First-principles data

[HSE06 hybrid DFT] Ag2PtF6 (space group R-3, rhombohedral), +1.5% shear strain between [1-100] and [0001] (remark: doubtful: it relaxed to a cell whose proportions differ from the given one's by over 8%): calculated minimum direct band gap = 4.513 eV, strain energy per atom = -0.003 meV per atom, τ_shear = 0.041 GPa
[SevenNet-l3i5 (machine-learned potential)] PdSb2 (space group Fm-3m, cubic) (remark: without LO-TO splitting): ω_max(Γ) = 43 cm-1
[r2SCAN meta-GGA] Sc2InAlN4 (space group Pm, monoclinic), +0.5% biaxial strain in the (010) plane: calculated minimum direct band gap = 2.435 eV
[r2SCAN+D3(BJ)-ATM] Na2YBiTeSe3 (space group Pm, monoclinic) (remark: doubtful): average electron effective mass = 0.29 m_e
[GLLB-SC] γ-Ge3N4 (space group Fd-3m), +2% uniaxial strain along [001], other dimensions held: calculated band gap E_g = 3.35 eV
[r2SCAN+SOC] Ti4C2SSe (space group P-6m2, hexagonal): formation energy from the elements = -1.36 eV per atom
[r2SCAN+D4] CuPS3 (space group P42/mnm, tetragonal), at 6 GPa: volume = 17.7 Å³/atom
[HSE12s] Ta2V3 (space group Fmmm): softest optical mode frequency at q = 0 (negative if unstable) = 33.41 cm-1
[MACE-MPA-0 (machine-learned potential)] Nb3CN2 (space group Amm2) (remark: without LO-TO splitting): ω_max(Γ) = 590 cm-1
[vdW-DF2] Rb2Ra2SO2 (space group C2/m, monoclinic) (remark: doubtful): directional harmonic mean hole mass ⟨1/m_h*⟩⁻¹ = 1.374 m_e
[DFT (PBEsol)] KBa2AgBr6 (space group R3, rhombohedral): softest optical mode frequency at q = 0 (negative if unstable) = 36.54 cm-1, direction-averaged optical dielectric constant = 3.264, n_avg (long-wavelength limit, mean over directions) = 1.806, extraordinary minus ordinary refractive index = -0.018
[DFT (PBEsol)] VTa2NbC4 (space group Cmmm, orthorhombic): Debye temperature derived from elastic moduli = 680.8 K
[HSE06 hybrid DFT] BaPt2Cd (space group R-3m, rhombohedral): softest optical mode frequency at q = 0 (negative if unstable) = 45.66 cm-1
[HISS] CaAuZn2Si (space group I4mm, tetragonal), -2.4% uniaxial strain along [100]: calculated band gap E_g = 0.00 eV
[DFT (PBEsol)] Ra2TlTaO6 (space group Fm-3m, cubic): formation energy from the elements = -2.44 eV per atom
[r2SCAN meta-GGA] Rh4AlGaSi4 (space group C2/m, monoclinic): average distance between Al and its 6 nearest neighbours = 2.517 angstrom, average distance between Ga and its 6 nearest neighbours = 2.526 angstrom
[DFT-LDA] TiV2Mo9 (space group Immm, orthorhombic) (remark: doubtful: it includes the strain energy of another functional's geometry): VMo3–TiMo3 mixing energy (Fm-3m endmembers as reference) = -3.369 meV per atom
[rVV10] ZnCu3O4 (space group Pm-3m, cubic): density of states within about 0.4 eV of the Fermi energy = 0.584 states/eV per atom, G_Hill = 40.14 GPa, Hill Young's modulus E_H = 111.8 GPa, frequency of the highest optical mode at Γ in the computed cell = 425.0 cm-1, Poisson's ratio ν_H in the Hill approximation = 0.392, polycrystalline longitudinal sound velocity = 5.800 km s⁻¹
[rSCAN] TiTe2 (space group Fd-3m, cubic) (remark: doubtful: it includes the strain energy of another functional's geometry): formation energy from the elements = -0.80 eV per atom [measured: TiTe2 (P-3m1): formation enthalpy = -50.9 kcal/mol]
[DFT (PBEsol)] V4SnO2Se (space group P-6m2, hexagonal) (remark: without LO-TO splitting): ω_max(Γ) = 465 cm-1
[DFT (PBEsol)] Fr2PdH6 (space group Fm-3m, cubic): static relative permittivity = 6.2
[DFT-LDA] cubic Hf3N4: calculated band gap E_g = 1.02 eV [measured: band gap = 1.8 eV (cubic Th3P4 type, nearly direct; spectroscopy combined with theory, soft X-ray spectroscopy)]
[optPBE-vdW] TiSn3S3Se5 (space group P3m1, trigonal): directional harmonic mean hole mass ⟨1/m_h*⟩⁻¹ = 0.717 m_e
[HISS+SOC] TiNiSb (space group P4/nmm, tetragonal) (remark: without LO-TO splitting): ω_max(Γ) = 257 cm-1